Crystal, Symmetry, Case, Functional, Remark, Surface energy [J/m2]
CaMg3Cu3, P63/m, "(0001) surface, 4.2 Å film", HSE06, doubtful: it includes the strain energy of another functional's geometry, 0.8
CoPd₂Sc₄Zn, R-3m, "(10-10) face, t_film = 4.0 Å", mBEEF, doubtful: it includes the strain energy of another functional's geometry, 1.5